| Compound | Symmetry | System | Functional | Remark | Result | experiment |
|---|---|---|---|---|---|---|
| InS (indium monosulfide) | Pnnm | I_S center, 1 in 16 | PET-OMat-S (machine-learned potential) | doubtful: it relaxed to a cell whose proportions differ from the given one's by over 8% | substitution energy E_sub 0.63 eV | - |
| PbO (lead(II) oxide) | P63mc | free-standing 2D crystal, 1 layer | HISS | - | calculated VBM–CBM gap 3.74 eV | bulk PbO (α-PbO litharge, tetragonal, P4/nmm): band gap 1.92 eV |
| hafnium zirconium sulfide (HfZrS4) | - | free-standing 2D crystal | MS0 | - | ionisation energy 6.80 eV | - |
| intermetallic Fe2IrCo5 | I4/mmm | - | r2SCAN+rVV10 | - | DOS near EF (about ±0.4 eV) 0.669 states/eV per atom; spin polarization near EF -62.87 %; maximum local spin moment 2.997 Bohr magnetons | - |
| magnesium cadmium mercury telluride (Mg2Cd3HgTe6) | P-4m2 | Cd_Te^{×} center (site 2 of 3), 24-atom cell, from the pure elements | GGA-PBEsol | - | defect formation enthalpy ΔHf 3.42 eV | - |
| intermetallic La2Y2PtCu3 | Pmm2 | - | vdW-DF2 | - | formation energy from the elements -0.61 eV/atom | - |
| Ba3SrO4 | Amm2 | - | r2SCAN meta-GGA | - | electron effective mass 0.46 m_0 | - |
| Sr2B2S5 | P1 | S_i^{×} center, 36-atom cell, from the pure elements | vdW-DF2 | doubtful: it includes the strain energy of another functional's geometry | defect formation enthalpy ΔHf 0.17 eV | - |
| intermetallic MgHf5Ir6 | C2/m | - | r2SCAN meta-GGA | - | cell length a 8.352 Å; b lattice parameter 13.10 Å; unit-cell parameter c 4.368 Å | - |
| Zr3CAs | Cmcm | P_As center, 1 in 6 | HSE06 hybrid DFT | - | substitution energy E_sub -0.31 eV | - |
| copper indium tin antimonide (Cu4In2SnSb) | Pm | - | MACE-MPA-0 (machine-learned potential) | - | formation energy from the elements 0.04 eV/atom | - |
| intermetallic SrHfPt(100) | P4/nmm | 4.7 Å film | HSE06 hybrid DFT | - | calculated VBM–CBM gap 0.00 eV | - |
| barium palladium phosphide (BaPdP) | P213 | C_i^{×} center, 24-atom cell | r2SCAN+SOC | - | DOS near EF (about ±0.4 eV) 0.422 states/eV per atom | - |
| Ni10PbSiAs2 | I4/mmm | - | r2SCAN+rVV10 | doubtful: the cell and its end members may not have kept one structure | energy of mixing ΔE_mix (reference states: Ni5PbAs and Ni5SiAs, both in space group P4/mmm) 23.04 meV/atom | - |
| iridium cobalt lead oxide (IrCoPbO6) | P312 | Cu_i^{×} center, 27-atom cell | vdW-DF2 | doubtful: the cells may be in different spin or electronic states, so their differences needn't come from the stated change | DOS near EF (about ±0.4 eV) 0.600 states/eV per atom | - |
| intermetallic RuRhCoAl3(11-20) | P3m1 | 8.3 Å film | HSE06 hybrid DFT | doubtful: it includes the strain energy of another functional's geometry | surface energy per unit area 2.56 J/m2 | - |